DFT results

Task: estimate the HSE06 ΔSCF on r2SCAN+rVV10 geometries result for a surface Al atom (bonded to H and 3 O; 0.6 Å above the adsorbate-free surface's top heavy atom) beside reacted SiH3(NEt2) (split into C4H12NSi (on Al and O) and H (on Al)) on pristine (0001) facet of α-phase Al<sub>2</sub>O<sub>3</sub> (adsorption density 0.73 nm⁻²) (remark: its lab check passed, but had no case like this; its calibration, in a metal, may not carry over; other products may be lower).
Answer: Al 2p3/2 binding energy (referenced to the vacuum level of the adsorbate-free surface, calibrated to one measured line) 78.11 eV